Simulation summary

## MoSi2-type Ti2Pd [I4/mmm], tungsten substituting for palladium, with 20% tungsten
PBEsol results
density of states N(E) averaged over approximately E_F ± 0.4 eV: 0.939 states/eV per atom